Formula, Symmetry, System, Functional, Remark, Result
Ti2S3Se, P3m1, -, LAK, -, mean density of states in a window of roughly ±0.2 eV centred on E_F 0.130 states/eV per atom
Na2WO4, Fd-3m, under biaxial strain of +2.4% in the (001) plane, WC, -, calculated smallest valence-to-conduction band gap at the same k-point 4.685 eV
CrTaN2, R-3m, -, LAK, -, mean density of states in a window of roughly ±0.2 eV centred on E_F 0.466 states/eV per atom; mean carrier speed at the Fermi energy 5.018 10⁵ m/s; electron spin polarization in an energy window around E_F 20.35 %; maximum spin magnetic moment on a single atom 2.395 μB
MnB2, P6/mmm, -, GGA-PBE, not the ground state, mean density of states in a window of roughly ±0.2 eV centred on E_F 0.319 states/eV per atom; mean carrier speed at the Fermi energy 4.769 10⁵ m/s; electron spin polarization in an energy window around E_F 0.79 %; Voigt–Reuss–Hill shear modulus 173.9 GPa; E_VRH 427.7 GPa; elastic tensor component C11 616.1 GPa